Task: estimate the r²SCAN result for a substitutional C impurity at the N site in LaHfNO₂ (No. 24) (1 out of 6).
Answer: length of lattice vector a 5.862 Å, cell parameter along the b axis 5.904 Å, unit-cell edge length c 8.114 Å, mean dopant–neighbour distance over the 2 closest atoms 2.186 Å and relative change in volume per atom 0.897 %